We ran TASK on missing In atom near the interface of an Al<sub>2</sub>O<sub>3</sub> film on In<sub>0.5</sub>Ga<sub>0.5</sub>As(110) (2.6 Å into In<sub>0.5</sub>Ga<sub>0.5</sub>As from interface 2, lower (110) face of In<sub>0.5</sub>Ga<sub>0.5</sub>As against Al<sub>2</sub>O<sub>3</sub>, site bonded to 4 As) (remark: one site in one model; includes a wider rearrangement of the stack; the carrier is trapped on other atoms nearby; the defect moves or rebonds away from this site; not converged with the cell's size; a charge may be bound only by the small cell; an unsure charge correction; the same calculation in HSE06 missed its lab check) and found that its effective correlation energy U (charge -2) is -0.49 eV.